Computed values

compound; space group; theory; remark; ΔH_mix relative to Na2SrO2 (P-3m1) and Li2SrO2 (P-3m1) [meV per atom]
Na3LiSr2O4; Cm, #8; HSE06; doubtful: it includes the strain energy of another functional's geometry; 21.89